Simulation summary

crystal	space group	theory	net magnetic moment μ [μ_B/atom]
Sc3Al17N17	P3m1	r²SCAN	0.0
AsBi4Mg5Se15Y15	#166	r2SCAN+rVV10	0.0
B2Mg2ScY	#115	r²SCAN	0.0
AgBP4Si2	#121	r²SCAN	0.0
Lu2Cu3GaO6	P63/mcm	r2SCAN+U	0.0
Pb4La4Ti7O24	P-43m	r2SCANh	0.0
As4P12Si9Te4Zn10	#82	r2SCANh	0.0
Ge5N8Zn2	#111	r²SCAN	0.0
MnO5SrV	#55	r²SCAN	0.0
ahrensite (iron(II) orthosilicate)	-	r2SCAN+U	0.0
Au3Hg	#221	GGA-PBEsol	0.0
In4Se3Te2	#164	rev-vdW-DF2	0.0
AlCdInS4	#74	r2SCAN+rVV10	0.0
AlGa4	#87	r²SCAN	0.0
InPtSc	#189	r²SCAN	0.0
K6Ta3Nb3O12(BO3)4	P-62m	r²SCAN	0.0
B5CN4	#82	GGA-PBEsol	0.0
Au2Pd5Ti	#123	r²SCAN	0.0
Al4As2S3	Imm2	r2SCAN+rVV10	0.0
Mg2O8Ti3	#2	PBE0	0.0
CuMg3O4	#91	r2SCAN+U+rVV10	0.0
SrGa2O4	P21/c	HSE06	0.0
As8Sb6Si8Te9	#149	r2SCAN+D4	0.0
B2BaHfO6	#148	r2SCAN0	0.0